Simulation summary

With r2SCAN+rVV10, we obtain for a surface Ta atom (bonded to H and 10 Ta, and to O of the adsorbate; 0.1 Å above the adsorbate-free surface's top heavy atom) beside reacted iPrOH (split into C3H7O (on Ta) and H (on Ta)) on adsorbate-free Ta(110) (surface coverage 0.81 nm⁻²) (remark: other products may be lower) a r(Ta-H) of 2.00 angstrom, a d_min(Ta–Ta) of 2.80 angstrom, a largest bond length d(Ta–Ta) of 3.30 angstrom and a bond length between surface Ta and adsorbate O of 2.20 angstrom.